Calculated properties

Calculations on the (111) surface of NiSn2 in Fm-3m (no spin) with r2SCAN meta-GGA yield a work function of 4.33 eV. Calculations on the (10$\bar{1}$3) surface of hcp Cd in P6$_{3}$/mmc, #194 with r2SCAN+rVV10 yield a work function of 4.12 eV. Measurements on Cd (hcp (A3), P63/mmc) find a work function of 3.92 eV (thermionic). Calculations on the (100) surface of RuSiAsP in Pmc21 with GGA-PBEsol yield a work function of 4.76 eV. Calculations on the (21$\bar{3}$1) surface of SrPd$_{5}$ in P6/mmm, #191 with r2SCAN meta-GGA yield a work function of 4.17 eV. With r2SCAN meta-GGA, we obtain for the (211) surface of Co5Pt4Ge in P4/m a work function of 4.98 eV. With r2SCAN meta-GGA, we obtain for the (01$\bar{1}$2) surface of Ba$_{2}$Pd$_{3}$Ag$_{14}$ in R$\bar{3}$m, #166 a work function of 3.83 eV. Calculations on the (01$\bar{1}$8) surface of TiFeCoSi in R$\bar{3}$m, #166 with r2SCAN meta-GGA yield a work function of 4.41 eV. Calculations on the (01$\bar{1}$1) surface of Ti$_{2}$Re in P$\bar{3}$m1, #164 with r2SCAN meta-GGA yield a work function of 4.52 eV. Calculations on the (001) surface of NaBaPd in Pnma, #62 with r2SCAN meta-GGA yield a work function of 2.64 eV. With r2SCAN+rVV10, we obtain for the (100) surface of Pr$_{2}$NiSb$_{2}$ in I$\bar{4}$2d, #122 (no spin) a work function of 3.65 eV. Calculations on the (01-13) surface of Ac3O4 in P-3m1 with GGA-PBEsol yield a work function of 1.98 eV. With r2SCAN meta-GGA, we obtain for the (100) surface of Pt$_{3}$PbSb$_{2}$ in Cmcm, #63 a work function of 4.59 eV. Calculations on the (111) surface of LiRuAl$_{2}$ in Fm$\bar{3}$m, #225 with GGA-PBEsol yield a work function of 3.48 eV. With r2SCAN meta-GGA, we obtain for the (10$\bar{1}$0) surface of Ru$_{2}$Ir$_{3}$B$_{3}$ in P6$_{3}$/mmc, #194 a work function of 5.11 eV. With r2SCAN meta-GGA, we obtain for the (20-1) surface of Hf3CoSi3 in C2/m a work function of 3.49 eV. With r2SCAN+rVV10, we obtain for the (111) surface of Rh$_{2}$ZnTe in Fm$\bar{3}$m, #225 a work function of 4.68 eV. Calculations on the (911) surface of Pd$_{8}$Au$_{7}$In$_{3}$ in Cmmm, #65 with r2SCAN+rVV10 yield a work function of 4.96 eV. With r2SCAN meta-GGA, we obtain for the (311) surface of FeIr$_{2}$Be in Fm$\bar{3}$m, #225 a work function of 4.50 eV. Calculations on the (11$\bar{2}$0) surface of ThGe in P6$_{3}$/mmc, #194 with r2SCAN meta-GGA yield a work function of 3.35 eV. Calculations on the (01-12) surface of HfTi2B6 in R-3m with r2SCAN meta-GGA yield a work function of 4.33 eV. Calculations on the (10-10) surface of YTaN2 in P63/mmc with r2SCAN meta-GGA yield a work function of 3.00 eV. Calculations on the (121) surface of Ti$_{5}$Ge$_{4}$ in Pnma, #62 with GGA-PBEsol yield a work function of 4.34 eV. With r2SCAN meta-GGA, we obtain for the (111) surface of Ti2Pd5 in C2/c a work function of 4.55 eV. With r2SCAN+rVV10, we obtain for the (001) surface of V5Te6 in C2/m a work function of 5.38 eV. With r2SCAN meta-GGA, we obtain for the (0001) surface of PdAu$_{2}$ in P$\bar{3}$m1, #164 a work function of 5.14 eV. Calculations on the (221) surface of Sc$_{3}$Zr$_{4}$N$_{8}$ in C2/m, #12 with r2SCAN meta-GGA yield a work function of 2.90 eV. Calculations on the (100) surface of PtPbBi in F$\bar{4}$3m, #216 with r2SCAN+rVV10 yield a work function of 4.35 eV. Calculations on the (010) surface of SrRhAl$_{2}$ in Cmcm, #63 with r2SCAN meta-GGA yield a work function of 2.03 eV. Calculations on the (0001) surface of Y$_{2}$Zr$_{5}$N$_{8}$ in R$\bar{3}$m, #166 with r2SCAN meta-GGA yield a work function of 6.14 eV. With r2SCAN+rVV10, we obtain for the (10$\bar{1}$1) surface of Pd$_{3}$Cu$_{2}$Au$_{4}$Sn in R$\bar{3}$m, #166 a work function of 4.74 eV. With r2SCAN meta-GGA, we obtain for the (103) surface of Zr2Sn in Pnma a work function of 3.69 eV. Calculations on the (001) surface of BaLuYSn$_{2}$Se in I$\bar{4}$m2, #119 with r2SCAN+rVV10 yield a work function of 1.48 eV.